First-principles data

According to hybrid DFT (HSE06), Sc3Ir2Zn(110) in P4/mmm (6.7 Å thick layer) (remark: doubtful) has a density of electronic states g(E) within roughly 0.2 eV on either side of the Fermi level of 0.564 states/eV per atom. At the SOGGA level, BiGaSe3(010) in P2_1/m (11.7 Å thick layer) shows an ionization potential of 5.44 eV. At the DFT-PBEsol level, YScCSe(11-20) in P6_3mc (3.6 Å thick layer) shows an E_surf of 1.08 J/m². At the TM level, the As_S defect in stannite Ag2CdSnS4 (1-in-16 replacement) (remark: doubtful: it includes the strain energy of another functional's geometry) shows a substitution energy of 1.46 eV. At the DFT (r2SCAN) level, the V_Si[0] defect (site 1 of 2) in WTi2Si2C5 in R3m (40-atom simulation cell) (remark: doubtful: the average over energy may be far from the value at the Fermi level itself, and can even change the other way) shows a density of electronic states g(E) within roughly 0.4 eV on either side of the Fermi level of 0.230 states/eV per atom. According to DFT-PBEsol, LaCoBN(100) in P4/nmm (5.5 Å thick layer) has a density of electronic states g(E) within roughly 0.2 eV on either side of the Fermi level of 0.514 states/eV per atom. According to vdW-DF, a (001) slab of NbIr (around 10 angstroms thick, outermost niobium swapped out for vanadium) has an E_vac − EF of 4.04 eV. According to hybrid DFT (HSE06), FeBiO4(110) in I4_1md (9.7 Å thick layer) has an electron affinity of 5.74 eV. At the r2SCAN+rVV10 level, the (110) surface of ZrNiBi in F-43m (11.0 Å film) shows an E_surf of 1.10 J/m². At the DFT (r2SCAN) level, the V_Hg[0] defect (site 2 of 3) in Cd2Hg3ZnSe6 in P3m1 (relative to the pure elements, supercell of 36 atoms) shows a defect formation enthalpy ΔHf of 2.19 eV. At the DFT-PBEsol level, the In_Sn defect (site 1 of 2) in Cd3Sn4HgTe8 in C2/m (1-in-8 replacement) shows a substitution energy of -0.13 eV. According to DFT (r2SCAN), the Mn_Cr defect in Ti2CrIr in P4/mmm (12.5% Mn doping) has a density of electronic states g(E) within roughly 0.4 eV on either side of the Fermi level of 0.547 states/eV per atom, a spin polarisation of the electronic states near the Fermi level of -65.07 % and a maximum local spin moment of 1.618 Bohr magnetons. At the HISS level, Y3Sc2(001) in C2/c (4.1 Å thick layer) shows a calculated energy band gap of 0.00 eV. According to hybrid DFT (HSE06), La2FeCoO6(11-20) in R-3 (10.9 Å thick layer) has an electron affinity of 3.76 eV. At the DFT (LDA) level, the Al_Ge defect in Pt2Ge in I4/mmm (1-in-8 replacement) (remark: doubtful: it includes the strain energy of another functional's geometry) shows a substitution energy of -1.19 eV. At the hybrid DFT (HSE06) level, RuNbO4(100) in P-42_1m (9.6 Å thick layer) shows an ionization potential of 6.76 eV. According to PBEsol+DMFT, V substituting for Ga (site 2 of 2) in gamma-GaSe in R3m (12.5% V) has a max. long-lived d moment (PM state) of 2.214 Bohr magnetons and a largest instantaneous d-electron local moment of 2.527 Bohr magnetons. At the DFT-PBEsol level, Ti2Ni2InSb in I-42d (remark: doubtful) shows a CBM effective mass of 0.70 m₀. At the PET-OMat-S (machine-learned potential) level, the Ga_Be defect (site 1 of 2) in MgBe2Te3 in Cc (1-in-12 replacement) shows a substitution energy of 0.76 eV. According to vdW-DF3-opt1, ordered Sn0.4Ge0.2Si0.4(110) in C2/m (hydrogen-terminated film, 8.2 Å thick) has an ionization potential of 4.94 eV. According to r2SCAN+rVV10, the Pb_Li defect in LiScTi2O6 in Pmc2_1 (1-in-4 replacement) has a total spin magnetic moment of the cell of 1 Bohr magnetons and a maximum local spin moment of 0.131 Bohr magnetons. According to DFT-PBEsol, Ca4Mg3 in I4/mmm has a density of electronic states g(E) within roughly 0.4 eV on either side of the Fermi level of 0.825 states/eV per atom. At the HISS level, a (311) film of IrSn2 (about 8 Å thick, with Ga for the outermost Sn) shows a calculated energy band gap of 0.00 eV. According to hybrid DFT (HSE06), KNa3Ag2SbBi in Pm has a mean atomic volume of 29.5 Å^3/atom. According to HISS, a (100) slab of CaMgSb2 (t_film ≈ 9 Å, surface ∥ parent {100}_tet, Zn replacing the outermost Mg) has an ionization potential of 4.58 eV. At the SG4 level, a neutral Ca vacancy in CaAuZn3 in C2/c (30-atom cell, from the pure elements) (remark: doubtful: it includes the strain energy of another functional's geometry) shows a defect formation enthalpy ΔHf of 2.64 eV. According to DFT-PBEsol, Ru2Ir2Co in R3m has a density of electronic states g(E) within roughly 0.2 eV on either side of the Fermi level of 1.075 states/eV per atom, a spin polarisation of the electronic states near the Fermi level of -10.36 %, a GH of 210.2 GPa, a Young's modulus E in the Hill approximation of 519.9 GPa, a single-crystal elastic constant C11 of 659.0 GPa and a single-crystal elastic constant C12 of 196.4 GPa. At the DFT-PBEsol level, EuCrO4(110) in I4_1/amd (5.2 Å thick layer) shows a mean distance to the closest neighbouring atom of 1.772 Å, a height difference between the highest and lowest nuclei in the film of 4.545 Å and a closest atom–atom distance of 1.637 Å. At the DFT (r2SCAN) level, the (100) surface of Hf2RuAu6 in C2/m (12.0 Å film) shows a mean distance to the closest neighbouring atom of 2.772 Å, a height difference between the highest and lowest nuclei in the film of 11.20 Å and a closest atom–atom distance of 2.664 Å. At the hybrid DFT (HSE06) level, the (100) surface of ScW in P4/nmm (11.2 Å film) shows a density of electronic states g(E) within roughly 0.2 eV on either side of the Fermi level of 0.776 states/eV per atom. According to DFT-PBEsol, the Mg_V defect in C15 Laves phase TaV2 (1-in-16 replacement) has a density of electronic states g(E) within roughly 0.4 eV on either side of the Fermi level of 1.097 states/eV per atom. According to hybrid DFT (HSE06), the Ti_Bi defect in BaCuBiTe3 in P-1 (1-in-6 replacement) (remark: doubtful: it includes the strain energy of another functional's geometry) has a substitution energy of -1.67 eV.